{"compound": "Cd₅ZnO₆", "space_group": "C2/m", "method": "DFT-r2SCAN", "energy above hull [meV/atom]": 43, "cohesive energy [eV/atom]": 3.27, "density [g/cm³]": 8.02}
{"compound": "LiGaO2", "space_group": "Pna21", "observed": "density = 4.19 g/cm³ (orthorhombic, class 2mm)", "method": "DFT-r2SCAN", "energy above hull [meV/atom]": 0.0, "cohesive energy [eV/atom]": 4.74, "density [g/cm³]": 4.21}